Simulation summary

ordered Mg0.75Hg0.25Te (P-43m), point defect Ga_Hg, 1 of 4 replaced by SOGGA11 (remark: doubtful) → total spin magnetic moment of the cell 0.487 μ_B, largest atomic spin magnetic moment 0.101 μ_B
Ti4Al3(0001) surface (P63/m), film 6.7 angstroms in thickness by EAM (force field) → γ_surf 1.07 J/m^2
K2SrSnCl6 (R3), Na substituting for K (site 2 of 2), 1 in 6 by MACE-MPA-0 (machine-learned potential) → energy of substitution 0.44 eV
CoCuIn2 (P6/mmm) by r2SCAN meta-GGA → density of states within about 0.4 eV of the Fermi energy 0.361 states/eV per atom, spin polarisation of the electronic states near the Fermi level -25.40 %, largest atomic spin magnetic moment 1.645 μ_B
Mg7Ga4 (P-6m2), point defect Sn_Ga (11-fold site), 1 of 12 replaced by HSE06 hybrid DFT → energy of substitution 0.02 eV
CsRbH2Cl4(100) surface (I422), film 10.7 angstroms in thickness by SG4 → ionization potential 6.70 eV
InAl3N2P2 (P3m1) by r2SCAN meta-GGA → density of states within about 0.2 eV of the Fermi energy 0.074 states/eV per atom, Voigt–Reuss–Hill shear modulus 52.04 GPa, isotropic Young's modulus in the Voigt–Reuss–Hill (VRH) scheme 135.0 GPa, elastic stiffness c11 167.8 GPa, elastic stiffness c12 74.43 GPa, elastic stiffness c13 67.55 GPa
CsGaP (Immm) by DFT (PBEsol) → density of states within about 0.2 eV of the Fermi energy 0.286 states/eV per atom, Voigt–Reuss–Hill shear modulus 13.69 GPa, isotropic Young's modulus in the Voigt–Reuss–Hill (VRH) scheme 34.28 GPa, Poisson's ratio (Hill) 0.252, polycrystalline longitudinal sound velocity 3.174 km s⁻¹, shear sound speed (polycrystalline) 1.828 km s⁻¹
Fe3As(111) surface (Pm-3m), film 4.1 angstroms in thickness by HSE06 hybrid DFT → magnetic moment per atom 2.32 μB per atom
Y2Pt2In (P4/mbm), (100) surface, 15.4 Å film by HSE06 hybrid DFT (remark: doubtful: it includes the strain energy of another functional's geometry) → γ_surf 1.44 J/m^2
TiPtAl5 (P4/mmm) by MS-PBEl → density of states within about 0.4 eV of the Fermi energy 0.462 states/eV per atom
RbLi2SbBr6 (R-3) by DFT-LDA (remark: doubtful: it includes the strain energy of another functional's geometry) → enthalpy of formation -1.49 eV per atom
MnAu5Cu (P4/mmm) by vdW-DF-cx (remark: doubtful) → spin polarisation of the electronic states near the Fermi level -25.01 %
CsCo2Se2 (I4/mmm), point defect Br_Se, 1 of 10 replaced by BEEF-vdW (remark: doubtful: it includes the strain energy of another functional's geometry) → energy of substitution 0.75 eV
Cr3Si-type Nb3Pt, point defect Gd_Nb, 1 of 24 replaced by LDA+U+SOC → density of states within about 0.4 eV of the Fermi energy 1.020 states/eV per atom, total spin magnetic moment of the cell 7 μ_B, largest atomic spin magnetic moment 6.889 μ_B, highest atom-resolved orbital moment mL in absolute value 0.007 μ_B
Rb2CaZn2Se3S (Cm) by DFT-LDA → cell volume per atom 25.4 A^3/atom
Hf2Zr2Al3 (P6/mmm), point defect Ti_Zr, 1 of 12 replaced by HSE06 hybrid DFT → density of states within about 0.4 eV of the Fermi energy 0.411 states/eV per atom
In3GaAl3N7 (Cm), neutral point defect Ga_Al (site 3 of 3), 42-atom supercell, elemental reference states by DFT (PBEsol) → formation energy 1.71 eV
K2NaFeO3 (Cmme), point defect As_O (next to 1 Fe), 1 of 12 replaced by PBEsol+DMFT → highest long-lived on-site d-electron moment in the paramagnetic (PM) phase 4.647 μ_B, maximum short-time (τ = 0) d-shell moment 4.679 μ_B
Mg3Hg2Se5 (I-4m2) by HSE06 hybrid DFT → calculated direct band gap 1.414 eV
ZrSe2 (R-3m), two-dimensional crystal, 4-layer by vdW-DF-cx (remark: doubtful) → me* 0.36 m₀
YWN3(001) surface (Cmcm), film 9.0 angstroms in thickness by r²SCAN+rVV10+SOC → ionization potential 6.67 eV
Ti5Pd (P4/mmm), (110) surface, 8.2 Å film by r²SCAN+rVV10 → vacuum work function 3.95 eV
Li2PtF6(100) surface (P42/mnm), film 4.6 angstroms in thickness by HISS → EA 6.93 eV